Neutral Va(S) (site 1 of 3) in a sheet of RhNb2S6 (relative to the pure elements, supercell of 45 atoms) was studied in rev-vdW-DF2 (remark: doubtful: it includes the strain energy of another functional's geometry), where its E_form equals 2.24 eV.